Simulation summary

BaAuIn2Sn in I4mm by r2SCAN+rVV10 => formation energy per atom -0.64 eV per atom
orthorhombic RbAlF4 in Pmmn by DFT (r2SCAN) => formation energy per atom -3.65 eV per atom
Y3Ni4Ga4 in I-43m by DFT (r2SCAN) => formation energy per atom -0.59 eV per atom
tetragonal Sr4Nb3O10 in I4/mmm by r2SCAN+rVV10 => formation energy per atom -3.14 eV per atom
kesterite-type Cu2ZnSiTe4 by HSE06+D3 => formation energy per atom -0.23 eV per atom
orthorhombic KNaPtTe2 in Cmc21 by r2SCAN+rVV10 => formation energy per atom -0.85 eV per atom
Ge2TeSe in P21/m by DFT (r2SCAN) => formation energy per atom -0.07 eV per atom
orthorhombic CsEr2Cu3S5 in Cmcm by HSEsol => formation energy per atom -1.48 eV per atom
monoclinic CaAl2O4 in P21 by HSEsol => formation energy per atom -3.22 eV per atom [expt.: CaAl2O4 (P21/c): formation enthalpy = -2326.3 kJ/mol (298.15 K)]
HfPd2 in I4/mmm by DFT (r2SCAN) => formation energy per atom -0.82 eV per atom
rhombohedral Mg4HgS5 in R3m by r2SCAN+rVV10 => formation energy per atom -1.35 eV per atom
tetragonal Zr2TiSi2 in P4/mbm by DFT (r2SCAN) => formation energy per atom -0.90 eV per atom